Mo3AgO10 in P-4m2 by r2SCAN+U → magnetic moment 0.00 μB/atom
Cs2La3Th3Ge5Se7 in P1 by PBEsol → formation energy -1.27 eV/atom
ordered In0.5Al0.5P(100) surface in Pna2_1 by r2SCAN → surface energy 0.77 J/m2
VThN2 in Pnma by r2SCAN → volume 13.1 Å³/atom
Mo6Ti30BaN39 in P-31m by r2SCAN → volume 10.2 Å³/atom
Al2OsRu2Ti in P4/mmm by r2SCAN → density 9.98 g/cm³, energy above competing phases 3 meV/atom, cohesive energy 6.18 eV/atom, states at Fermi level 0.65 per eV per atom
ordered CuIn0.5Ga0.5TeSe in C2 by r2SCAN+rVV10 → formation energy -0.41 eV/atom
Zr6Pd16Si7 in Fm-3m by r2SCAN → volume 15.6 Å³/atom